First-principles data

Calculations on CrNi₃S₄ in P4̄3m with DFT-r2SCAN yield a density of states within about 0.4 eV of the Fermi level of 0.588 states/eV per atom, a spin polarisation near the Fermi level of -43.00 % and a largest spin moment on one atom of 0.535 μB.

With DFT-r2SCAN, we obtain for a Hg dopant on an Al site in FeAl in Pm3̄m (dopant: Hg, 25%) (remark: doubtful: the cells may be in different spin or electronic states, so their differences needn't come from the stated change) a lattice constant a of 3.012 Å, a mean distance from the doped site to its 8 nearest neighbours of 2.608 Å and a change in volume per atom of 18.13 %.

With r²SCAN+rVV10, we obtain for a neutral H interstitial defect in La₃FeGa₃Ge₂ in P31m (supercell size: 27 atoms, reference: pure elements) (remark: doubtful: it includes the strain energy of another functional's geometry) a formation energy of -1.04 eV.

With SevenNet-0 (machine-learned potential), we obtain for Pd₃PtGe₂ in C2/c a lowest optical phonon at the zone centre (negative if imaginary) of 23.58 cm⁻¹.

Calculations on a neutral Si vacancy defect in MgZnSiO₄ in C2/m (supercell size: 28 atoms, reference: pure elements) with DFT (LDA) (remark: doubtful: it includes the strain energy of another functional's geometry) yield a formation energy of 14.14 eV.

Calculations on Ti₄NiZn in P4/mmm with r²SCAN+rVV10 (remark: doubtful: it includes the strain energy of another functional's geometry) yield a formation energy of -0.25 eV per atom.

With DFT (LDA), we obtain for Se substituting for S (site 2 of 3) in As2S5 in C2/c (1 in 20) (remark: doubtful: it includes the strain energy of another functional's geometry) a substitution energy of 0.20 eV.

With DFT-HSE06, we obtain for Ba₂CaPt₇B₂ in C2/m a density of states within about 0.4 eV of the Fermi level of 0.177 states/eV per atom.

Calculations on MgCd2S2Se in Imm2 with DFT-HSE06 yield a lattice constant a of 4.174 Å, a lattice constant b of 4.185 Å and a lattice constant c of 17.64 Å.

Calculations on Mg₂HfPt₃(101̄0) surface in P3̄m1 (3.9 Å thick layer) with DFT-r2SCAN yield a mean distance to the nearest neighbour of 2.578 Å, a distance between the film's outermost nuclei of 2.968 Å and a shortest distance between two atoms of 2.515 Å.

Calculations on CsRbNbI6 in F-43m with r²SCAN+rVV10 yield a calculated band gap of 0.00 eV.

Calculations on a B dopant on a Zn site in wurtzite ZnS in P6₃mc (1-in-18 replacement) with DFT-r2SCAN yield a lattice constant a of 3.789 Å, a lattice constant c of 6.179 Å, a mean distance from the doped site to its 4 nearest neighbours of 2.005 Å and a change in volume per atom of -1.958 %.

Calculations on MgZn₂WN₄(1 0 0) surface in I4̄2m (9.4 Å thick layer) with N12 yield a calculated band gap of 0.38 eV.

Calculations on a (11-20) film of MgLa2HfO6 (about 11 Å thick, with S for the outermost O) with DFT-PBEsol yield a mean distance to the nearest neighbour of 2.134 Å, a height between the outermost atoms of 11.83 Å and a distance from a replaced site to the nearest atom of the rest of the film of 2.442 Å.

With DFT-HSE06, we obtain for MgZr₃ in Pmmn a density of states within about 0.4 eV of the Fermi level of 0.782 states/eV per atom.

Calculations on As substituting for O (site 3 of 4) in CaGa4O7 in C2/c (1 in 14) with r²SCAN+D3(BJ) yield a net spin moment of the cell of 1 μB and a largest spin moment on one atom of 0.395 μB.